Computed values

r²SCAN gives a Ga atom (with a share of the trapped electrons; neighbours O at 1.91, 1.91 and 1.94 Å; nearest metal Ga at 2.49 Å; 2.48 Å from the defect) at an O vacancy holding one H (charge -1; as H on metal; the missing O was bonded to 3 Ga; nearest metals Ga at 1.6 Å, Ga at 1.8 Å, Ga at 2.5 Å, Ga at 3.4 Å and Ga at 3.6 Å) in amorphous In-Ga oxide (In:Ga = 1:5) (remark: not checked against measurements; a learned potential made the glass; metals trap two of the electrons, and in HSE06 such forms are almost never as stable as charge +1; without the cell's charged background, about 0.2 eV higher per unit of positive charge; with the core hole its sign may differ) an initial-state chemical shift of the Ga 1s binding energy from its mean in the defect-free film of -0.21 eV and a ΔEB(Ga 1s, initial state) with respect to the same site in the defect-free cell of -0.24 eV.
HSE06 gives Se on N's site in wurtzite AlN (P63mc) (charge 0, spin 1/2, about Cs symmetry, nucleus: Al with 4 N at 1.86 to 1.90 Å, 4.96 Å from the atom with the most spin, mean of 2 alike) (remark: the isotropic part lacks core polarization) a ²⁷Al Fermi contact coupling A_iso of 39.7 MHz and a ²⁷Al anisotropic hyperfine constant b (A∥ = a + 2b) of 1.53 MHz.
r²SCAN on r²SCAN+rVV10 geometries gives a substrate-free Hf0.5Zr0.5O2 film with a thickness of 6 cation layers, cut parallel to the (011) plane of the polar Pca21 crystal (polar axis: c, ordering: alternate Hf/Zr planes, supercell: 1×2, O²⁻ transferred from negative to positive face: 1 per 75 Å²) (remark: not checked against measurements; the bare film is only metastable) a reaction energy per pair of charges placed on the surfaces, relative to the clean slab (negative if favourable) of -2.166 eV.
PBE0-D4//rev-vdW-DF2 gives solid Pt(C9H5F5NO)2 (C9H5F5NO has SMILES [O-]C(=Cc1ccccn1)C(F)(F)C(F)(F)F) (molecular solid, space group: P21/c, formula units per primitive cell: 2, packing: hypothetical, from the Pd analog) (remark: the same calculation in rev-vdW-DF2 missed its lab check on differences between like compounds; melting and decomposition are ignored; this method overstates metal-organics' vapor pressures, on average over tenfold) a base-10 logarithm of the vapor pressure in Pa at 25 °C of -6.1, a base-10 logarithm of the vapor pressure in Pa at 150 °C of 1.3, a base-10 logarithm of the vapor pressure in Pa at 200 °C of 3.2, a base-10 logarithm of the vapor pressure in Pa at 250 °C of 4.7 and a T_sub at a vapor pressure of 1 Torr of 444 K.
PBEsol on r²SCAN+rVV10 geometries gives a shorted capacitor of tetragonal (P4mm) BaTiO3 (001) between Ru(0001) electrodes (11 cation planes thick, ending in TiO2, hcp Ru strained to fit the film, abrupt single-domain model) (remark: not checked against measurements; carriers spilled into the film in r2SCAN+rVV10, so barriers and fields reflect a pinned band edge, not the interface) an out-of-plane electric field Ez inside the film (negative if antiparallel to P) of -1.3 MV/cm.
r²SCAN+rVV10 predicts that cation-codoped polar orthorhombic HfO2 containing Mg (3.12% of cation sites) and Mo (3.12% of cation sites) (no applied stress, one quasirandom Hf30MgMoO64 supercell, single-domain homogeneous reversal by way of the T phase (P4_2/nmc)) has an average anion displacement relative to the cations of 0.563 Å and a mean effective charge of an anion over its switching displacement of -1.96 e.
PBE0-D3(BJ)//ωB97X-D3(BJ) gives the reactant complex of the gas-phase abstraction Ir(Me-amd)(CO)2 + Cl → Ir(CH3NC(CH2)NCH3)(CO)2 + HCl (doublet; Me-amd: N,N'-dimethylacetamidinate) (remark: not checked against measurements) an enthalpy relative to the separated reactants at 298 K of -182.3 kJ/mol.
harmonic transition-state theory on optB88-vdW//rev-vdW-DF2 predicts that Ru(dmpd)2(ads) → Ru(CH3C(CH)CHC(CH2)CH3)(dmpd)(ads) + H(ads) on Ru(0001) bearing 3.8 NH per square nanometre (1.59 nm² cell, dmpd: 2,4-dimethylpentadienyl) (remark: the same calculation in rev-vdW-DF2 missed its lab check on clean surfaces' barriers; any barrier to entering the layer is left out; may be too fast, as any rise to the separated fragments isn't counted) has a log10(sr) at 300 °C, with sr the reactive sticking coefficient without blocking by the layer of 0.0.
r²SCAN+rVV10 predicts that polar orthorhombic (Pca21) HfO2 with Y on 6.25% of the cation sites and P on 6.25% of the cation sites (stress-free, one quasi-random Hf28Y2P2O64 cell, single domain, axis 1 the long one and 3 along the polarization as counted from fluorite) (remark: not checked against measurements) has a piezoelectric coefficient e33 of -1.86 C/m2, a piezoelectric coefficient e31 of -1.00 C/m2, a piezoelectric coefficient e32 of -1.93 C/m2, a piezoelectric coefficient e15 of -0.03 C/m2 and a piezoelectric coefficient e24 of 0.28 C/m2.
harmonic transition-state theory on optB88-vdW//rev-vdW-DF2 predicts that the elementary step MoF6* + Zn* ⟶ MoF5* + ZnF* on Zn-precovered Mo(110) at 14.3 Zn per nm² (slab cell with a surface area of 1.12 nm²) (remark: the same calculation in rev-vdW-DF2 missed its lab check on clean surfaces' barriers; the barrier may be too low, as DFT didn't follow the whole path; DFT didn't follow the whole path; may be too fast, as any rise to the separated fragments isn't counted) has a log₁₀(k1/s⁻¹), forward step, per site with θ = 1 for each adsorbed reactant, T = 200 °C of 7.9, a log₁₀(k1/s⁻¹), forward step, per site with θ = 1 for each adsorbed reactant, T = 300 °C of 8.5 and a log₁₀(k1/s⁻¹), forward step, per site with θ = 1 for each adsorbed reactant, T = 400 °C of 9.0.
HISS gives defect complex of an oxygen vacancy and an added hydrogen atom near the a-SiO2/a-InGaZnO4 heterointerface (a-SiO2 side of interface 2, d = 5.6 Å) (remark: one site in one model; not checked against measurements) a hydrogen binding energy (positive when bound, relative to the free atom) for a charge-conserving reaction at q = +1 of 4.06 eV, a hydrogen binding energy (positive when bound, relative to the free atom) for a charge-conserving reaction at q = 0 of 0.91 eV and a binding energy with respect to atomic H (positive = exothermic binding) at EF = EC of amorphous InGaZnO4 of 1.69 eV.
HSE06 gives the vacancy-N pair (v_Si–N_C) in 3C-silicon carbide (3C polytype, charge -1, spin 1, about C3v symmetry, nucleus: C with 4 Si at 1.88 to 1.91 Å, 2.97 Å from the atom with the most spin, mean of 6 alike) an isotropic ¹³C hyperfine coupling constant of 6.77 MHz, a ¹³C anisotropic hyperfine parameter b (A∥ = a + 2b) of 1.68 MHz, a local spin population from Voronoi analysis of 0.030 electrons, a s-orbital spin population in the atom's PAW sphere of 0.002 electrons and a PAW-sphere p spin population of the atom of 0.017 electrons.
BEEF-vdW on rescaled rev-vdW-DF2 geometries predicts that Ag_Si defect 4.6 Å beneath the Si/Ti-terminated (131) surface of C54 TiSi2 (a < b < c setting) (remark: the same calculation in rev-vdW-DF2 missed its lab check on pure metals) has a ΔE_sub (Ag from Ag(s), Si to Si(s)) of 2.48 eV.
BEEF-vdW on rev-vdW-DF2 geometries predicts that an ordered monolayer of the silanetriol C4H12O3Si (O-H* + R-Si(OH)3 → O-Si(OH)2R* + H2O, R = butyl) on α-quartz SiO2(10-10) with 7.6 vicinal silanols per nm² (1-molecule cell, 3.82 molecules/nm²) (remark: this kind of calculation missed its lab check; such changes were mostly too negative; the silanes aren't cross-linked) has a vacuum level shift ΔE_vac on coating, excluding band bending of -0.31 eV.
G0W0@ωB97X-D3(BJ)//ωB97X-D3(BJ) predicts that gaseous RhMe3 (name: trimethylrhodium) (remark: not checked against measurements) has an electron binding energy of occupied level 1, numbered downward from the highest with degenerate levels taken together of 8.1 eV, an electron binding energy of occupied level 2, numbered downward from the highest with degenerate levels taken together of 8.4 eV, an electron binding energy of occupied level 3, numbered downward from the highest with degenerate levels taken together of 10.1 eV, an electron binding energy of occupied level 4, numbered downward from the highest with degenerate levels taken together of 10.9 eV, an electron binding energy of occupied level 5, numbered downward from the highest with degenerate levels taken together of 13.4 eV and an electron binding energy of occupied level 6, numbered downward from the highest with degenerate levels taken together of 14.2 eV.
r²SCAN+rVV10 predicts that the etch step ClF3(g) → Cl (on 1 Ta) + 3 F (each on 1 Ta) (ClF3 breaking its Cl-F bond) on bare TaC(100) (1.29 nm² cell) (remark: not checked against measurements; no saddle was found) has a barrier height measured from the initial state of the reaction path of 0.00 eV.
r²SCAN predicts that an O atom (bonded to 3 In and 1 Ga; 3.14 Å from the defect) at two interstitial H from a split H2 (charge 0; as one H on metal and a hydroxyl; the metals nearest to either H are In at 1.8 Å, Ga at 2.6 Å, In at 2.7 Å, In at 2.7 Å and In at 2.8 Å) in amorphous ternary oxide containing indium and gallium in a mole ratio of 2 to 1 (remark: not checked against measurements; a learned potential made the glass; with the core hole its sign may differ) has an initial-state chemical shift of the O 1s binding energy from its mean in the defect-free film of -0.14 eV and a ΔEB(O 1s, initial state) with respect to the same site in the defect-free cell of -0.09 eV.
HSE06 predicts that C on O's site in alpha-Al2O3 (R-3c) (remark: the carriers may be the host's own; a charge may not be stable; the host's gap may be too narrow) has an E(5+/4+) - E_VBM of 0.70 eV and an E_CBM - E(5+/4+) of 7.42 eV.
PBEsol on HSE06 geometries gives Li on Ga's site next to O on N's site in wurtzite GaN (P63mc) (charge 0, spin 1/2, about Cs symmetry, nucleus: Ga with 4 N at 1.92 to 1.96 Å, 1.94 Å from the atom with the most spin, mean of 2 alike) (remark: the isotropic part lacks core polarization) a Fermi contact term for ⁶⁹Ga of -66.2 MHz and an axial hyperfine coupling constant b of ⁶⁹Ga (with A∥ = a + 2b) of 1.90 MHz.
DD-r²SCAN predicts that B on Si's site next to Si on N's site in β-Si3N4 (P63/m) (on the N site with 3 Si neighbours at a mean 1.74 Å, net spin 1 μB at charge -1 and 0 μB at charge -2, in a metastable form at charge -1) (remark: one charge is never the lowest (negative U); the same atoms are lower as another defect) has an E(-/2-) - E_VBM of 4.23 eV and an E_CBM - E(-/2-) of 2.72 eV.
harmonic transition-state theory on optB88-vdW//rev-vdW-DF2 gives the reaction AlCl3* → AlCl2* + Cl* on Al-terminated θ-CuAl2(001) precovered with 2.2 acac per nm² (1.83 nm² cell, acac: acetylacetonate) (remark: the same calculation in rev-vdW-DF2 missed its lab check on clean surfaces' barriers; the saddle has no imaginary mode on a rigid slab; the surface itself rearranges; counts from the reactant's rearranged layer; the top may be too high, as its layer is in a higher form than the reactant's; may be too fast, as any rise to the separated fragments isn't counted) a log10(sr) at 300 °C, with sr the reactive sticking coefficient without blocking by the layer of 0.0.
HSE06 on r²SCAN geometries predicts that an H atom (neighbours Ga at 1.67 Å (which has 4 O), Zn at 1.97 Å (3 O); nearest O at 2.65 and 2.73 Å) at an O vacancy holding one H (charge +1; as H on metal; the missing O was bonded to 1 Ga and 3 Zn; nearest metals Ga at 1.9 Å, Zn at 2.0 Å, Zn at 2.5 Å, Zn at 2.6 Å and Zn at 3.5 Å) in amorphous ternary oxide containing gallium and zinc in a mole ratio of 1 to 2 (remark: such values missed their lab check, which had only other elements; a learned potential made the glass) has a ²H C_Q of 0.061 MHz and an electric field gradient asymmetry parameter of 0.15.
r²SCAN predicts that a Zn atom (bonded to 4 O; 3.20 Å from the defect) at an O vacancy with one H 2.2 Å away (charge -1; as H on metal; the missing O was bonded to 2 Ga and 2 Zn; the metals nearest to the vacant site are Ga at 1.4 Å, Ga at 1.6 Å, Zn at 2.1 Å, Zn at 2.6 Å and Zn at 2.7 Å) in amorphous ternary oxide containing gallium and zinc in a mole ratio of 1 to 1 (remark: not checked against measurements; a learned potential made the glass; metals trap two of the electrons; without the cell's charged background, about 0.2 eV higher per unit of positive charge; with the core hole its sign may differ) has an initial-state chemical shift of the Zn 1s binding energy from its mean in the defect-free film of -0.53 eV and a ΔEB(Zn 1s, initial state) with respect to the same site in the defect-free cell of 0.21 eV.
PBEsol on r²SCAN geometries predicts that Nb interstitial migration in TiAlN2 (I41/amd) (alloy with ordered site occupancies) (remark: not checked against measurements; a lower path may be missing) has a migration energy for three-dimensional diffusion of 3.23 eV and a highest saddle-point energy along the Nb diffusion path relative to bulk Nb of 11.59 eV.